Computed values

Sc₃InAlGaN₆ (No. 8) | BLYP (remark: doubtful: it includes the strain energy of another functional's geometry) | formation energy per atom: -1.21 eV per atom